Q: What does LAK with a full core hole on r²SCAN geometries give for an O atom (neighbours In at 2.08 Å (which has 6 O), In at 2.09 Å (5 O), Zn at 2.15 Å (5 O), Zn at 2.36 Å (5 O)) in a-InZnO (In:Zn = 5:1) (defect-free quenched configuration #3, spectral broadening 1 eV, measured ZnO peak used as the energy calibration standard) (remark: not checked against measurements; a learned potential made the glass)?
A: The oxygen K-edge photoabsorption cross section at peak 1 of 3 is 0.85 Mb, the σ_abs at O K-edge peak 2 of 3 is 0.86 Mb and the O K-edge absorption cross section at the 3rd of 3 peaks is 0.42 Mb.

Task: estimate the ωB97X-D3(BJ) result for the TS for the abstraction B(CH3)3 + OH → B(CH2)(CH3)2 + H2O in the gas phase (on the S = 1/2 spin surface).
Answer: length of the breaking C–H bond 1.18 angstrom, bond order (Mayer) of the C–H bond undergoing cleavage 0.72, length of the developing oxygen–hydrogen bond 1.43 angstrom and MBO(O···H) for the bond being formed 0.29